* amorphous InGaZnO4 (cooled at 3 K/ps), Ga atom (bonded to 4 O; 3.09 Å from the defect) at an O vacancy holding one H (charge +1; as H on metal; the missing O was bonded to 3 In and 1 Zn; nearest metals Zn at 2.0 Å, In at 2.0 Å, In at 2.7 Å, In at 3.1 Å and Ga at 3.3 Å): HSE06 on r²SCAN geometries (remark: such values missed their lab check; a learned potential made the glass) nuclear quadrupole coupling constant C_Q of ⁷¹Ga 7.8 MHz
* reaction Rh(EtCp)(chd)* + O* → Rh(EtCp)* + cyclo[CH(O)CH2CH2CHCHCH]* on Rh(111), chd: 1,3-cyclohexadiene: optB88-vdW//rev-vdW-DF2 (remark: the same calculation in rev-vdW-DF2 missed its lab check; the path may rise further; only an estimate, as no saddle converged) reaction barrier referenced to the separately adsorbed reactants 0.84 eV
* magnesia, erbium at the magnesium position: DD-RSH-CAM (remark: the host's gap may be too wide; this method missed its lab check; 4f levels left out) (+1/0) charge transition level above the VBM 8.45 eV, donor ionization energy (+1/0) 0.07 eV
* gas-phase dissociative electron attachment e⁻ + AlMe2(OiPr) → AlMe2⁻ + OiPr: r²SCAN-D4//ωB97X-D3(BJ) (remark: not checked against measurements) reaction threshold energy from thermochemistry at 0 K 4.08 eV